{"formula": "SiC", "sg": "P63mc", "case": "F on C's site at the C core of the basal 30° Shockley partial, 4H polytype, Burgers vector 1/3⟨1-100⟩, line along ⟨11-20⟩, glide plane (0001), core structure: glide set, with its core atoms paired along the line, one defect per 12.3 Å of line", "xc": "r2SCAN", "remark": "this method missed its lab check in Si", "binding energy to the dislocation (positive if they attract, charge +1) [eV]": 3.53, "binding energy to the dislocation (positive if they attract, charge +2) [eV]": 3.47, "binding energy to the dislocation (positive if they attract, charge 0) [eV]": 4.29, "binding energy to the dislocation (positive if they attract, charge -1) [eV]": 5.62}
{"formula": "silicon (Si)", "sg": "Fd-3m", "case": "substitutional Fe on the Si site at the interstitial-type Frank partial dislocation, Burgers vector 1/3⟨111⟩, line along ⟨110⟩, fault plane (111), core structure: 5/7 ring, with every atom fourfold, one defect per 15.4 Å of line", "xc": "r2SCAN", "remark": "this method missed its lab check", "binding energy to the dislocation (positive if they attract, Fermi level 0.16 eV above the valence band) [eV]": 1.86, "binding energy to the dislocation (positive if they attract, Fermi level 0.42 eV above the valence band) [eV]": 1.78}
{"formula": "gallium nitride (GaN)", "sg": "P63mc", "case": "Mg interstitial at the (a+c)-type threading dislocation of mixed character, 1/3⟨11-23⟩(1-100) slip system, dislocation line along [0001], lowest-energy core configuration found, 1 defect per 10.4 Å of dislocation length", "xc": "HSE06 on r2SCAN geometries", "remark": "the same calculation in r2SCAN missed its lab check in Si; the core shifts or is rebuilt, so it depends on the defects' spacing; may not be converged with the cell's size", "binding energy to the dislocation (positive if they attract, Fermi level at mid-gap, charge 0 at the core and +2 in the bulk) [eV]": 3.85, "binding energy to the dislocation (positive if they attract, charge +2) [eV]": 3.60}
{"formula": "gallium arsenide (GaAs)", "sg": "F-43m", "case": "Ga-site Si in the core of the 30° Ga-core Shockley partial, Burgers vector 1/6⟨112⟩, line along ⟨110⟩, glide plane (111), core structure: glide set, with its core atoms paired along the line, one defect per 16.0 Å of line", "xc": "r2SCAN", "remark": "this method missed its lab check in Si; includes the potential of a charged line, which depends on the cell", "binding energy to the dislocation (positive if they attract, Fermi level 0.18 eV above the valence band) [eV]": 0.64, "binding energy to the dislocation (positive if they attract, Fermi level 0.88 eV above the valence band) [eV]": 0.64}
{"formula": "Mo", "sg": "Im-3m", "case": "Rh on Mo's site at the 1/2⟨111⟩ screw dislocation, Burgers vector 1/2⟨111⟩, line along ⟨111⟩, one defect per 8.1 Å of line", "xc": "r2SCAN on PBEsol geometries", "remark": "this method missed its lab check in other metals", "binding energy to the dislocation (positive if they attract) [eV]": 0.86}
{"formula": "ruthenium (Ru)", "sg": "P63/mmc", "case": "F interstitial at a basal ⟨a⟩ edge dislocation, dislocation with 1/3⟨11-20⟩ Burgers vector on the (0001) slip plane, line parallel to ⟨1-100⟩, supercell length 9.3 Å per defect along the line", "xc": "PBEsol", "remark": "the same calculation in r2SCAN missed its lab check in other metals", "binding energy to the dislocation (positive if they attract) [eV]": 3.99}
{"formula": "tungsten (W)", "sg": "Im-3m", "case": "substitutional Os (W site) at the 1/2⟨111⟩ dislocation of screw character, dislocation with b = 1/2⟨111⟩ lying along ⟨111⟩, defect–image distance 8.2 Å along the line", "xc": "RPBE on PBEsol geometries", "remark": "the same calculation in r2SCAN missed its lab check", "binding energy to the dislocation (positive if they attract) [eV]": 0.62}
{"formula": "copper (Cu)", "sg": "Fm-3m", "case": "Ar solute substituting for Cu at the 60° dislocation with Burgers vector 1/2⟨110⟩, b = 1/2⟨110⟩, line direction ⟨110⟩, slip plane (111), defect spacing of 7.6 Å along the line", "xc": "PBEsol", "remark": "the same calculation in r2SCAN missed its lab check", "binding energy to the dislocation (positive if they attract) [eV]": 0.76}
{"formula": "iridium (Ir)", "sg": "Fm-3m", "case": "He interstitial at the 60° 1/2⟨110⟩ dislocation, b = 1/2⟨110⟩, line direction ⟨110⟩, slip plane (111), defect spacing of 8.1 Å along the line", "xc": "r2SCAN on PBEsol geometries", "remark": "this method missed its lab check in other metals", "binding energy to the dislocation (positive if they attract) [eV]": 3.07}
{"formula": "cobalt (Co)", "sg": "P63/mmc", "case": "Mo substituting for Co at the basal ⟨a⟩ edge dislocation, dislocation with 1/3⟨11-20⟩ Burgers vector on the (0001) slip plane, line parallel to ⟨1-100⟩, supercell length 8.7 Å per defect along the line", "xc": "r2SCAN on RPBE geometries", "remark": "this method missed its lab check in other metals; relaxed with another moment than this method's; this method wrongly puts fcc cobalt below hcp", "binding energy to the dislocation (positive if they attract) [eV]": 0.16}
{"formula": "Rh", "sg": "Fm-3m", "case": "Pt on Rh's site at the 1/2⟨110⟩ 60° dislocation, Burgers vector 1/2⟨110⟩, line along ⟨110⟩, glide plane (111), one defect per 8.0 Å of line", "xc": "r2SCAN on PBEsol geometries", "remark": "this method missed its lab check in other metals", "binding energy to the dislocation (positive if they attract) [eV]": 0.12}